DFT results

* KNi2Se2 [I4/mmm], (100) facet, 7.8 Å film: DFT (PBEsol) work function Φ 3.84 eV
* Sc2CO [R-3m], (10-10) facet, 5.6 Å film: DFT (PBEsol) average DOS within approximately ±0.2 eV of the Fermi level 0.482 states/eV per atom
* WRuSi [P-62m]: PET-OMat-S (machine-learned potential) heat of formation -0.24 eV atom⁻¹
* MgCd5Te5Se [Cm]: DFT (PBE) volume per atom 34.8 Å³ per atom